First-principles data

With HSE, we obtain for a mercury atom occupying a cadmium lattice site (Hg_{Cd}) in Rb₂K₂CdBi₂ (R-3m, No. 166) (1 of 4 replaced) a theoretical widest DOS gap near the Fermi level E_F of 0.865 eV and a theoretical HOMO-LUMO gap of 0.865 eV.

Calculations on Ag4Ga4TeSSe6 (P1) with r²SCAN yield an electronic density of states near the Fermi level (within about 0.4 eV) of 0.154 states/eV per atom.